Simulation summary

VW4O12 [I4/mmm], neutral vanadium-on-W antisite, 34-site supercell | DFT (PBEsol) | near-Fermi-level density of states (DOS, window half-width ≈ 0.4 eV): 0.294 states/eV per atom | spin polarization near the Fermi level: 29.06 % | net magnetic moment of the simulation cell (spin only): 5.2 Bohr magnetons | largest single-site spin moment (m_max): 1.779 Bohr magnetons
TiNbWN3 [P3m1], neutral N vacancy (next to 3 Nb and 3 W), 24-site supercell | BEEF-vdW | near-Fermi-level density of states (DOS, window half-width ≈ 0.4 eV): 0.507 states/eV per atom
Zr4AsN2S [P-6m2], neutral native N interstitial, 32-site supercell | BEEF-vdW | near-Fermi-level density of states (DOS, window half-width ≈ 0.4 eV): 0.392 states/eV per atom
FeIr2 [P2_1/m], neutral H interstitial, 24-site supercell | HSE06 hybrid DFT | near-Fermi-level density of states (DOS, window half-width ≈ 0.4 eV): 0.564 states/eV per atom | spin polarization near the Fermi level: -0.21 % | net magnetic moment of the simulation cell (spin only): 0.140 Bohr magnetons | largest single-site spin moment (m_max): 3.456 Bohr magnetons
hexagonal close-packed Ru, Ag substitutional, 6.25% Ag-doped | r2SCAN meta-GGA | near-Fermi-level density of states (DOS, window half-width ≈ 0.4 eV): 0.903 states/eV per atom
rock-salt MnN [Fm-3m] | DFT (PBEsol) (remark: not the ground state) | near-Fermi-level density of states (DOS, window half-width ≈ 0.4 eV): 0.619 states/eV per atom | spin polarization near the Fermi level: -22.68 % | largest single-site spin moment (m_max): 2.385 Bohr magnetons [lab value: MnN (θ, tetragonally distorted rocksalt, I4/mmm): ordered moment 3.3 μB (for Mn, 298 K, neutron powder diffraction)]
FeNiGa2 [P4/mmm], Al replacing Ga, substitution level 1/16 | r2SCAN meta-GGA | near-Fermi-level density of states (DOS, window half-width ≈ 0.4 eV): 0.455 states/eV per atom
BaIrO5 [P-1], Ru substituting for Ir, 1 in 4 | DFT (PBEsol) | near-Fermi-level density of states (DOS, window half-width ≈ 0.4 eV): 0.491 states/eV per atom
SrMg6Au4 [P-6m2], neutral Mg vacancy (11-fold site), 33-site supercell | MGGAC | near-Fermi-level density of states (DOS, window half-width ≈ 0.4 eV): 0.406 states/eV per atom
MoSi2-type Ti2Pd [I4/mmm], Au substituting for Pd, 1 in 9 | r²SCAN+SOC | near-Fermi-level density of states (DOS, window half-width ≈ 0.4 eV): 0.713 states/eV per atom
Ca2Mg3InZn8 [P-4m2] | DFT (PBEsol) (remark: doubtful) | near-Fermi-level density of states (DOS, window half-width ≈ 0.4 eV): 0.298 states/eV per atom
perovskite-type TbRh3B, neutral Tb vacancy, 35-site supercell | SOGGA | near-Fermi-level density of states (DOS, window half-width ≈ 0.4 eV): 1.763 states/eV per atom | spin polarization near the Fermi level: -67.30 % | net magnetic moment of the simulation cell (spin only): 39.59 Bohr magnetons | largest single-site spin moment (m_max): 5.944 Bohr magnetons
NbRu2Pt [P4/mmm], Ta replacing Nb, substitution level 1/8 | HSE06 hybrid DFT | near-Fermi-level density of states (DOS, window half-width ≈ 0.4 eV): 0.504 states/eV per atom
Pd4Cu5 [Immm], neutral Cu-on-Pd antisite, 27-atom cell | MGGAC | near-Fermi-level density of states (DOS, window half-width ≈ 0.4 eV): 0.422 states/eV per atom
NbW4AlN6 [P3m1], Mo substituting for W (site 4 of 4), 25% Mo | GAM | near-Fermi-level density of states (DOS, window half-width ≈ 0.4 eV): 0.621 states/eV per atom
A15 Mo3Ge [Pm-3n], Ni substituting for Ge, 12.5% Ni | r2SCAN meta-GGA | near-Fermi-level density of states (DOS, window half-width ≈ 0.4 eV): 0.489 states/eV per atom